Simulation summary

When rhombohedral TaNb2C2 [R-3m] is calculated with DFT (r2SCAN), the ρλ along the worst axis is 15.4 ×10⁻¹⁶ Ω m².

We ran r2SCAN+rVV10 on monoclinic Ba8RhAg2 [C2/m] and found that its ρλ along the worst axis is 75.0 ×10⁻¹⁶ Ω m² and its spin polarization P of the electric current is 10 %.

We ran DFT (r2SCAN) on Mg2Zr [I4/mmm] and found that its ρλ along the worst axis is 106 ×10⁻¹⁶ Ω m².

We ran DFT (r2SCAN) on tetragonal ordered SrPt2Sn0.5Si1.5 [P-4m2] and found that its ρλ along the worst axis is 46.8 ×10⁻¹⁶ Ω m².

We ran DFT (r2SCAN) on tetragonal RhPtSn4 [P4/mmm] and found that its ρλ along the worst axis is 17.5 ×10⁻¹⁶ Ω m².

When tetragonal YMg3Cu [I4mm] is calculated with DFT (r2SCAN), the ρλ along the worst axis is 16.1 ×10⁻¹⁶ Ω m².

We ran DFT (r2SCAN) on rhombohedral Ba8PtAu4 [R-3m] and found that its ρλ along the worst axis is 60.5 ×10⁻¹⁶ Ω m².

We ran DFT (r2SCAN) on monoclinic La8Co3Pt2 [C2/m] and found that its ρλ along the worst axis is 48.5 ×10⁻¹⁶ Ω m².